DFT results

When Sc-site Ti (6-fold site) in rhombohedral Sc$_2$ZnO$_4$ (space group #160) (1 in 8) is calculated with PBEsol, the a is 3.347 Å, the unit-cell edge length c is 25.95 Å, the average bond length at the dopant site (6 nearest neighbors) is 2.089 Å and the relative change in volume per atom is -0.861 %.

We ran PBE on Ge-site Sb in trigonal GeSi$_3$C$_3$Sn (space group #156) (1 in 4) and found that its a is 3.306 Å, its unit-cell edge length c is 12.28 Å, its average bond length at the dopant site (4 nearest neighbors) is 2.656 Å and its relative change in volume per atom is 1.338 %.

When B-site Zn in rhombohedral AlBAs$_2$ (space group #160) (1 in 7) is calculated with PBE, the a is 3.741 Å, the unit-cell edge length c is 18.96 Å, the average bond length at the dopant site (4 nearest neighbors) is 2.472 Å and the relative change in volume per atom is 2.365 %.

We ran PBE+D3(BJ) on Se-site P (site 2 of 3) in monoclinic Sb$_4$SSe$_3$I$_4$ (space group #6) (1 in 6) and found that its a is 8.603 Å, its lattice parameter b is 4.053 Å, its unit-cell edge length c is 10.29 Å, its average bond length at the dopant site (3 nearest neighbors) is 2.617 Å and its relative change in volume per atom is -1.151 %.

We ran r²SCAN on Zn-site Al in trigonal Cd$_3$ZnSe$_2$Te$_2$ (space group #156) (1 in 4) and found that its a is 4.430 Å, its unit-cell edge length c is 14.48 Å, its average bond length at the dopant site (4 nearest neighbors) is 2.516 Å and its relative change in volume per atom is 1.260 %.

Experiment gives BN (F-43m) a = 3.616 Å (c-BN, 298 K, X-ray structural analysis) and a density of 3.45 g/cm³ (zincblende, 298 K). We ran PBE on cubic BN (space group #216) and found that its a is 3.624 Å, its crystallographic density D$_x$ is 3.463 g/cm³, its average nearest-neighbour interatomic distance is 1.569 Å and its smallest interatomic separation is 1.569 Å.

When monoclinic In$_2$Ga$_3$AlN$_6$ (space group #8) is calculated with PBEsol, the a is 17.16 Å, the lattice parameter b is 3.276 Å and the unit-cell edge length c is 5.673 Å.

We ran PBEsol on O-site N (next to 2 W) in orthorhombic RuWO$_5$ (space group #38) (under +0.75% of biaxial strain in the (100) plane (on the ordered crystal's own axes), 10% N) and found that its a is 3.703 Å, its lattice parameter b is 3.933 Å, its unit-cell edge length c is 12.37 Å, its average bond length at the dopant site (2 nearest neighbors) is 1.845 Å and its relative change in volume per atom is -0.575 %.

When trigonal In$_3$P$_2$Sb (space group #156) is calculated with LDA, the a is 4.267 Å and the unit-cell edge length c is 10.50 Å.

When tetragonal ordered InP$_{0.5}$As$_{0.5}$ (space group #115) is calculated with r²SCAN, the a is 4.247 Å and the unit-cell edge length c is 6.005 Å.

Experimentally, W0.50Ta0.50Se2 (alloy, CdCl2 type, R-3m) has a density of 8.999 g/cm³ (powder, X-ray density). When TaWSe4 (space group C2/m) is calculated with PBE+D3(BJ), the a is 25.93 Å, the lattice parameter b is 3.353 Å, the unit-cell edge length c is 5.811 Å, the crystallographic density D$_x$ is 9.178 g/cm³, the average nearest-neighbour interatomic distance is 2.550 Å and the β (conventional cell) is 102.9 deg.

Experiment gives HfO2 (phase not stated) a density of 10.2 g/cm³. We ran PBE on rutile HfO$_2$ and found that its a is 4.881 Å, its unit-cell edge length c is 3.238 Å, its crystallographic density D$_x$ is 9.064 g/cm³, its average nearest-neighbour interatomic distance is 2.104 Å and its smallest interatomic separation is 2.104 Å.

We ran r²SCAN on trigonal InGa$_2$SbBi$_2$ (space group #156) and found that its a is 4.544 Å and its unit-cell edge length c is 11.12 Å.

We ran r2SCAN+D3(BJ) on Se-site Br (site 1 of 2) in trigonal ordered WS$_{1.5}$Se$_{0.5}$ (space group #156) (1 in 6) and found that its a is 3.196 Å, its unit-cell edge length c is 25.19 Å, its average bond length at the dopant site (3 nearest neighbors) is 2.655 Å and its relative change in volume per atom is 0.038 %.

When cubic RuRhAgAl (space group #216) is calculated with PBE, the a is 6.183 Å.

When Cd substituting for Au (site 1 of 3) in Au5CuSn6 (space group C2/m) (1 in 15) is calculated with PBEsol, the a is 13.18 Å, the lattice parameter b is 4.323 Å, the unit-cell edge length c is 9.238 Å, the average bond length at the dopant site (8 nearest neighbors) is 2.881 Å and the relative change in volume per atom is 0.859 %.